According to SCAN, NaRbS (space group P4/nmm) has a calculated band gap of 2.92 eV.

At the LDA level, a Li atom occupying a C lattice site in C$_{2}$N$_{4}$Si (space group Pn$\bar{3}$m) (1 out of 16) (remark: doubtful: it includes the strain energy of another functional's geometry) shows a substitutional energy of 4.00 eV.

According to HSE06, the (010) surface of RbK4F5 (space group C2/m) (7.6 Å film) has a VBM depth below vacuum of 6.93 eV.

At the HSE06 level, a Sn atom occupying a Zn lattice site (site 2 of 2) in AgTi$_{12}$Zn$_{3}$ (space group P4/mmm) (1 out of 6) shows a substitutional energy of -1.12 eV.